DFT results

Bi₃CuLa₅ in No. 193 / SG4 / density of states within about 0.4 eV of the Fermi level: 1.033 states/eV per atom
Zn₃HgBeTe₅(100) surface in No. 44, 4.3 Å slab / N12 / electron affinity: 3.00 eV
TiNb3 in Fm-3m, neutral Ti-on-Nb antisite (next to 8 Nb), 32-atom cell, Ti-rich / r2SCAN+SOC / formation energy: 0.19 eV
Co₃U in No. 12, Rh_Co (site 1 of 3), 1-in-27 replacement / DFT-r2SCAN / lattice constant a: 8.214 Å / lattice constant b: 4.743 Å / lattice constant c: 8.459 Å / mean distance from the doped site to its 6 nearest neighbours: 2.512 Å / change in volume per atom: 1.239 %
PdNaPS₄ in No. 69, Va_S⁰, 28-atom supercell / DFT-PBEsol / calculated widest gap near the Fermi level: 1.012 eV / calculated gap between filled and empty levels: 1.012 eV
Ga₃AgPt₄La₂ in No. 115 / DFT-HSE06 / density of states within about 0.4 eV of the Fermi level: 0.399 states/eV per atom
Sc2MnRh3 in Cmmm, (100) surface, 4.4 Å film / MACE-MPA-0 (machine-learned potential) / surface energy: 1.58 J/m2
ordered RbI₀.₂₅Cl₁.₇₅ in No. 38 / DFT-r2SCAN (remark: doubtful) / mean electron effective mass: 1.61 m_e
Al₂PdFe₂B₂(100) surface in No. 65, 7.2 Å slab / DFT-HSE06 / density of states within about 0.2 eV of the Fermi level: 0.285 states/eV per atom / spin polarisation near the Fermi level: -11.27 % / largest spin moment on one atom: 2.562 μB
LiCsSeO₄(110) surface in No. 216, 8.6 Å slab / MACE-MPA-0 (machine-learned potential) / surface energy: 0.40 J/m2
Au₂Nb in No. 191, Sb_Au, 1-in-18 replacement / DFT-r2SCAN / density of states within about 0.4 eV of the Fermi level: 0.588 states/eV per atom
AgLaOSe(100) surface in No. 129, 10.2 Å slab / r2SCAN+D4 / ionization energy: 3.79 eV